Y2PN2 (space group I4/mmm)
functional: PBEsol+SOC
electronic DOS in a window of about ±0.2 eV centered on the Fermi energy: 0.430 states/eV per atom

Ge$_{2}$Sn$_{3}$ZnO$_{6}$ (space group P4mm, #99), at 2 gigapascals
functional: DFT-r2SCAN
hole effective mass (harmonic mean over directions): 1.221 m0

Na$_{2}$SiSe$_{3}$ (space group Cmc2$_{1}$, #36)
functional: DFT-HSE06
electron band mass: 0.30 m0

In$_{3}$Ag$_{2}$Co$_{2}$Sb$_{3}$ (space group P3m1, #156), ε_[1$\bar{1}$00] = -2.4%, uniaxial
functional: DFT-HSE06
calculated bandgap: 0.0 eV

Cr$_{4}$InGa (space group P4/nmm, #129)
functional: r2SCAN+rVV10
remark: doubtful
electron spin polarization in an energy window around E$_{F}$: -2.14 %
maximum local spin moment: 3.056 μ_B

Ba3Sc2Cu2O5S2 (space group I4/mmm), +1% biaxial strain in the (110) plane, other dimensions held
functional: DFT-PBEsol
electron band mass: 0.46 m0

Ga2In2P3As (space group Cmm2), Cmm2 order
functional: DFT-r2SCAN
calculated bandgap: 1.0 eV

Ga$_{2}$Al$_{2}$P$_{3}$Sb (space group Cm, #8)
functional: DFT-HSE06
lattice constant a: 13.21 Å
b: 3.987 Å
unit-cell parameter c: 6.906 Å
density: 3.785 g/cc
average nearest-neighbor distance: 2.397 Å
angle β between the conventional lattice vectors a and c: 100.2 deg

CsAs$_{4}$N$_{3}$O$_{6}$ (space group P6/mmm, #191), under +1.8% shear between [1$\bar{1}$00] and [11$\bar{2}$0]
functional: DFT-HSE06
remark: doubtful
hole effective mass (harmonic mean over directions): 2.201 m0

LaPdMnGe$_{2}$ (space group I$\bar{4}$m2, #119), two-up, one-down spin sequence
functional: DFT-r2SCAN
electronic DOS in a window of about ±0.4 eV centered on the Fermi energy: 0.365 states/eV per atom
electron spin polarization in an energy window around E$_{F}$: 1.24 %
maximum local spin moment: 3.901 μ_B

TiFe$_{6}$Ge$_{4}$Si$_{2}$ (space group P6/mmm, #191), ε_[1$\bar{1}$00] = +1.5%, uniaxial
functional: DFT-HSE06
calculated bandgap: 0.0 eV

CrCo$_{2}$ (space group Cm, #8), at 8 gigapascals
functional: DFT-PBEsol
net magnetic moment μ: 0.1 Bohr magnetons per atom

CdHgSe$_{2}$ (space group P4/mmm, #123), at 0.5 gigapascals
functional: DFT-r2SCAN
electronic DOS in a window of about ±0.4 eV centered on the Fermi energy: 0.378 states/eV per atom

SbAl$_{4}$BAs$_{6}$ (space group P3m1, #156)
functional: DFT-r2SCAN
density: 4.166 g/cc
average nearest-neighbor distance: 2.377 Å
lattice constant a: 3.887 Å
unit-cell parameter c: 21.01 Å
average distance from the Sb site to its 4 nearest neighbors: 2.863 Å

InSb2Se4 (space group C2/m), C2/m order with 47% unlike pairs
functional: OFR2
remark: doubtful: it includes the strain energy of another functional's geometry
energy relative to the C2/m ordering with 40% unlike pairs: -0.192 meV/atom

Cs2LiVI6 (space group P-3m1), +2% uniaxial strain along [0001]
functional: MS0
electronic DOS in a window of about ±0.2 eV centered on the Fermi energy: 0.512 states/eV per atom
electron spin polarization in an energy window around E$_{F}$: 99.97 %
maximum local spin moment: 2.027 μ_B